First-principles data

Formula, Functional, Remark, Interlayer distance at the interface [Å]
film of Bi(0001) on TiO2(101) (rutile type), r²SCAN+rVV10, -, 2.56
Pb(111) on ZrO2(101) (tetragonal zirconia structure), r²SCAN+rVV10, -, 2.83
film of Au(111) on rhombohedral perovskite-type LaAlO3(10−10), r²SCAN+rVV10, -, 1.93
film of Ag(111) on SiO2(001) (α-cristobalite type), r²SCAN+rVV10, -, 1.87
film of Cu(001) on Si3N4(10−10) (α-silicon nitride type), r²SCAN+rVV10, -, 1.69
film of W(110) on wurtzite-type BeO(11−20), r²SCAN+rVV10, -, 2.20
film of Ir(111) on andalusite-type Al2SiO5(001), r²SCAN+rVV10, -, 2.02
film of Ir(111) on rutile-type MgF2(100), r²SCAN+rVV10, -, 2.87
film of Co(0001) on zircon-type ScPO4(100), r²SCAN+rVV10, -, 2.02
film of Cu(111) on rock salt-type KCl(110), r²SCAN+rVV10, -, 2.69
Cu(111) on TiSi2(010) (C54 structure), r²SCAN+rVV10, -, 1.69
film of V(110) on rock salt-type LiCl(110), r²SCAN+rVV10, -, 2.20
film of Sb(0001) on TiO2(001) (anatase type), r²SCAN+rVV10, -, 2.69
film of Fe(110) on orthorhombic perovskite-type SrSnO3(001), r²SCAN+rVV10, the interface didn't stay intact, 1.25
film of Rh(111) on rock salt-type BaO(110), r²SCAN+rVV10, -, 2.22
film of Mo(110) on SrO-ended cubic perovskite-type SrTiO3(001), r²SCAN+rVV10, -, 2.39
film of Rh(111) on matlockite-type LaOBr(001), r²SCAN+rVV10, -, 2.59
film of W(110) on scheelite-type CaWO4(001), r²SCAN+rVV10, -, 1.68
film of Ce(001) on rock salt-type LiCl(110), r²SCAN+rVV10, -, 2.59
film of Cr(110) on Zr-ended orthorhombic perovskite-type SrZrO3(101), r²SCAN+rVV10, -, 1.96
film of Cu3Au(111) on Pb-ended tetragonal perovskite-type PbTiO3(100), r²SCAN+rVV10, -, 2.54
film of TiN(001) on fluorite-type SrF2(110), r²SCAN+rVV10, -, 2.38
CuPd(110) on Li2O(111) (antifluorite structure), r²SCAN+rVV10, -, 2.37
film of Pd(111) on Ti-ended aluminium diboride-type TiB2(0001), r²SCAN+rVV10, -, 2.17